First-principles data

Within r2SCAN, Sm$_{3}$FeAlS$_{7}$ (space group No. 173) is found to have a V/N of 21.3 Å3/atom.